compound  system  functional  remark  infrared intensity per cell for polarization perpendicular to the surface [km/mol]
α-cristobalite SiO2(101) with 4.9 single silanols per nm²  band of the wag of CH2 bonded to two C (mixed with the twist of CH2 bonded to two C; 4 modes per cell) at the reacting site after the step O-H* + Ir(EtCp)(cod) → O-Ir(cod)* + EtCpH (cod = 1,5-cyclooctadiene), 1.6 nm² cell  r²SCAN+rVV10  not checked against measurements; the product may have lower forms  0.6